CoNiSbI(11-20) surface (space group P3m1), 7.8 Å film | DFT (PBE) | DOS within ~0.2 eV of E_F: 0.897 states/eV per atom